Simulation summary

compound & space group & case & functional & remark & work function Φ [eV] \\
\hline
tetragonal BaNi$_{2}$PAs(1 0 0) slab & I4mm & 4.0 Å film & DFT-LDA & - & 4.6 \\
WMoSi4 & Cmmm & (100) surface, 4.5 Å film & DFT (r2SCAN) & - & 4.2 \\
γ-titanium aluminide(1 1 0) slab & - & 11.9 Å film & DFT (PBEsol) & - & 4.1 \\
tetragonal LaIrGe$_{3}$(1 0 0) slab & I4mm & 8.9 Å film & DFT (PBEsol) & - & 4.2 \\
orthorhombic ordered VSe$_{0.5}$S$_{0.5}$(1 0 0) slab & Pmmn & 6.4 Å film & DFT (PBEsol) & - & 4.4 \\
InBeN & Cmce & (001) surface, 10.1 Å film & DFT (PBEsol) & - & 4.4 \\
orthorhombic TiMoSi$_{4}$(1 1 0) slab & F222 & 8.2 Å film & DFT (PBE) & - & 4.3 \\
HfSnS4 & C2/m & sheet, 3 layers & DFT-LDA & doubtful & 6.7 \\
cubic ordered Ta$_{0.5}$Nb$_{0.5}$Tc(1 1 0) slab & Fm$\bar{3}$m & 6.8 Å film & DFT (PBE) & - & 4.6 \\
antimony telluride & - & P-for-Te substitution (P$_\text{Te}$) (3-fold site) in a sheet, 16.7% P & PBE+D3 & doubtful & 5.0 \\
orthorhombic TiNiSi & Pnma & (001) surface, 10.5 Å film & DFT-LDA & - & 4.2 \\
HfMoC & P3m1 & (11-20) surface, 7.8 Å film & DFT (PBE) & - & 3.4 \\